Simulation summary

AuPdTaMg [No. 99] was studied in optB88-vdW, where its N(E) within ~0.2 eV of EF equals 0.616 states/eV per atom and its average Fermi velocity equals 5.216 10⁵ m/s. CoTi3S6 [No. 148] was studied in DFT-HSE06, where its theoretical bandgap equals 0.0 eV. Experiment gives Co0.3333TiS2 (alloy) a band gap of 0 eV (a metal, no gap).